DFT results

PET-OMat-S (machine-learned potential) run on Co2Ni (No. 139) finished: lowest optical phonon at the zone centre (negative if imaginary) = 176.8 cm⁻¹
LDA run on Hf2Se6Sn (No. 162), 2D sheet, 1 ML finished: ionization energy = 6.0 eV
vdW-DF-C09 run on K2MgC2O6 (R-3m), Al substituting for C, 1 in 8 (remark: doubtful: the moment doesn't fit the electron count, so bands are partly filled on this k-mesh) finished: computed widest gap near the Fermi level = 4.122 eV, computed gap between filled and empty levels = 0.000 eV
LDA run on Pb5Sn2S5Se2 (Cm), Al substituting for Pb (site 1 of 5), 1 in 15 finished: computed widest gap near the Fermi level = 0.292 eV, computed gap between filled and empty levels = 0.000 eV
LDA run on Mo12Ir2PtAl (Pmm2), neutral H interstitial, 32-atom cell finished: density of states within about 0.4 eV of the Fermi level = 0.846 states/eV per atom
HSE06 run on NaO (Immm), (010) surface, 12.1 Å film finished: electron affinity = 1.8 eV
PET-OMat-S (machine-learned potential) run on AgCo (No. 164) finished: energy of formation = 0.4 eV/atom
DD-RSH-CAM run on MnC6N6H8O2 (No. 12), neutral point defect Va_H (site 2 of 3), 46-atom supercell finished: computed widest gap near the Fermi level = 5.531 eV, computed gap between filled and empty levels = 5.531 eV, net spin moment of the cell = 9 μB, largest spin moment on one atom = 4.542 μB
rSCAN run on Ir2Pt12Rh (No. 87) (remark: doubtful: it includes the strain energy of another functional's geometry) finished: energy of mixing from RhPt4 and IrPt4 in the I4/m structure = -1.266 meV/atom
r2SCAN+SOC run on ZnSe (R3m) (remark: doubtful: it includes the strain energy of another functional's geometry) finished: energy of formation = -0.8 eV/atom; vs measured: ZnSe (F-43m): formation enthalpy = -39.9 kcal/mol
PBEsol run on (001) perovskite O3VYb surface, 5.2 Å slab finished: mean distance to the nearest neighbour = 1.925 Å, distance between the film's outermost nuclei = 4.388 Å, shortest distance between two atoms = 1.766 Å
N12-SX run on (10-10) AgCl6CoRb2 surface (No. 164), 17.8 Å slab finished: electron affinity = 3.1 eV
HSE12 run on Mg5BeNiO8 (Immm) finished: mean electron mass = 0.88 m_e
SevenNet-0 (machine-learned potential) run on CaGe8Mg3O20 (No. 6) finished: volume = 11 Å³/atom
r2SCAN run on TaW5Mo6 (Immm), (001) surface, 6.7 Å film finished: surface energy = 3.4 J/m2
r2SCAN run on CFeN2 (No. 194) (remark: not the ground state) finished: net moment = 1.0 μB/atom